When the ligand transfer F* + In(CH3)3 → CH3* + InF(CH3)2, which hands CH3 to a top Si atom (originally bonded to 3 O and 1 F) on a-SiO2 with 4.1 F/nm² (1.45 nm² supercell) is calculated with rev-vdW-DF2//r2SCAN+rVV10 (remark: not checked against measurements; one patch of a glass that a learned potential made; the surface is metastable, as it has a lower form), the binding energy of the reactant on the surface before reaction (negative if bound) is -0.56 eV, the reaction energy at infinite separation of both reactants and products is 0.00 eV, the reaction energy before product desorption, relative to the separated reactants is -0.57 eV and the reaction energy of the product desorption step is 0.57 eV.

When GaP (F-43m) with C on 3.12% of the P sites (7.7×10²⁰ cm⁻³) (periodic array of neutral dopants, at the undoped r2SCAN lattice, no spin-orbit coupling) is calculated with r2SCAN (remark: the same calculation in HSE06 missed its lab check), the calculated dopant-induced band-gap change ΔEg between host-derived band edges is 0.005 eV.

When the gas-phase abstraction Al(N(CH3)2)3 + Br → Al(CH3NCH2)(N(CH3)2)2 + HBr is calculated with collision-limit rate theory on r2SCAN-D4//ωB97X-D3(BJ) (remark: no saddle was found, and the real rate may be far lower; the pair may be trapped as a complex), the base-10 logarithm of an upper limit to the limiting high-pressure rate constant k∞ in cm³ molecule⁻¹ s⁻¹ at 100 °C is -9.5, the base-10 logarithm of an upper limit to the limiting high-pressure rate constant k∞ in cm³ molecule⁻¹ s⁻¹ at 200 °C is -9.5, the base-10 logarithm of an upper limit to the limiting high-pressure rate constant k∞ in cm³ molecule⁻¹ s⁻¹ at 300 °C is -9.4 and the base-10 logarithm of an upper limit to the limiting high-pressure rate constant k∞ in cm³ molecule⁻¹ s⁻¹ at 400 °C is -9.4.

We ran LAK on r2SCAN geometries on an O atom (bonded to 1 In and 2 Ga; 3.20 Å from the defect) at interstitial H (charge -1; as a hydroxyl; nearest metals Ga at 2.4 Å, In at 2.4 Å, Ga at 2.5 Å, Zn at 2.6 Å and Ga at 2.7 Å) in In-Ga-Zn oxide (amorphous, 1:4:1 metal atomic ratio) (remark: such values missed their lab check; a learned potential made the glass; metals trap two of the electrons, and in HSE06 such forms are almost never as stable as charge +1) and found that its ¹⁷O C_Q is 5.99 MHz.

When the elementary step ZrF2(ads) + H(ads) → ZrF(ads) + HF(ads) on Si-terminated ZrSi2(021) with axes c < a < b is calculated with RPBE//rev-vdW-DF2 (remark: this method puts whole depositions too far uphill), the reaction energy E_rxn, non-interacting separate adsorbates is 1.69 eV.

We ran ωB97M-V//r2SCAN+rVV10 on the etch step (*N)2(*NH)SiF + HF(g) + NH3(g) → (*N)(*NH)SiF2 + *NH + NH3(g) (HF breaking the Si-N back bond (to *N), with NH3 as the proton's relay) on β-Si3N4(0001) with 6.0 NH2 and 6.0 NH per nm² (1.50 nm² cell) (remark: r2SCAN+rVV10 missed its lab check on barriers; a higher saddle may lie on the way; the saddle covers only a later part of the step; the saddle covers only part of the step) and found that its activation energy of the reverse reaction, measured from the adsorbed products is 0.25 eV.

When the V_N–Mn_Ga pair in wurtzite gallium nitride (P63mc) (charge -1, spin 2, about C1 symmetry, nucleus: Ga with 3 N at 1.97 to 2.02 Å, 2.76 Å from the atom with the most spin) is calculated with PBEsol on HSE06 geometries (remark: may be spin-contaminated; the isotropic part lacks core polarization), the isotropic hf interaction constant a of ⁶⁹Ga is -241 MHz and the anisotropic part (A∥ − a_iso)/2 of the ⁶⁹Ga hyperfine interaction is -5.99 MHz.

When Se-substituted polar orthorhombic HfO2 (Pca2_1) with Se on 1.56% of the anion sites (zero stress, Hf32O63Se supercell, homogeneous switching via Pbcm with O atoms crossing the cation planes) is calculated with r2SCAN+rVV10, the mean distance moved by the anions relative to the cations is 0.661 Å and the effective anion charge averaged over the switching path is -2.05 e.

We ran r2SCAN on an In atom (with a share of the trapped electrons; neighbours O at 2.11, 2.12 and 2.13 Å; nearest metal Ga at 2.62 Å; 5.15 Å from the defect) at an O vacancy holding one H (charge -1; as H on metal; the missing O was bonded to 3 Ga; nearest metals Ga at 1.8 Å, Ga at 1.8 Å, Ga at 2.6 Å, Ga at 3.4 Å and Ga at 3.5 Å) in non-crystalline In-Ga oxide of metal composition In:Ga = 1:5 (remark: not checked against measurements; a learned potential made the glass; metals trap two of the electrons, and in HSE06 such forms are almost never as stable as charge +1; includes a lasting rearrangement of the glass; without the cell's charged background, about 0.2 eV higher per unit of positive charge; with the core hole its sign may differ) and found that its initial-state ΔBE(In 1s) vs. the In mean in the defect-free film is 0.23 eV and its initial-state In 1s core-level binding energy shift relative to the same atom in the defect-free structure is -0.28 eV.

When In on Hf's site next to N on O's site in monoclinic HfO2 (P21/c) (charge +1, spin 1/2, on the O site with 3 Hf at a mean 2.08 Å, about C1 symmetry, nucleus: In with 6 O at 2.09 to 2.31 Å, part of the defect, 3.1 Å from the atom with the most spin) is calculated with r2SCAN on HSE06 geometries, the ¹¹⁵In nuclear quadrupole coupling constant is 179 MHz and the local spin population from Voronoi analysis is 0.000 electrons.

When the Si_Al–Ga_Al pair in w-aluminum nitride (ground-state structure at each charge state q) is calculated with DD-r2SCAN (remark: not checked against measurements), the trace of the relaxation volume tensor for q = -1, EF at the VBM is 6.0 Å^3, the relaxation volume ΔV_rel of the -1 charge state, Fermi energy at the conduction band edge is -1.0 Å^3, the linear strain dependence of the formation energy under in-plane biaxial tension on (001), defect charge -1, Fermi level pinned at the valence band edge is -127 meV/%, the strain derivative of the defect formation energy for uniaxial stress along [100] (tensile strain positive), charge state -1, EF at the VBM, minimum over defect orientations is -49 meV/% and the upper limit over orientations of the formation energy vs. tensile strain slope, uniaxial stress along [100], charge -1, Fermi energy at the valence band edge is -38 meV/%.

When an O atom (bonded to 2 In and 1 Ga; 2.58 Å from the defect) at interstitial H (charge +1; as a hydroxyl; nearest metals In at 2.5 Å, In at 2.6 Å, In at 2.7 Å, In at 2.7 Å and Ga at 3.2 Å) in non-crystalline In-Ga oxide of metal composition In:Ga = 2:1 is calculated with r2SCAN (remark: such values missed their lab check; a learned potential made the glass), the ¹⁷O C_Q is 4.38 MHz and the asymmetry ηQ of the quadrupole coupling tensor is 0.37.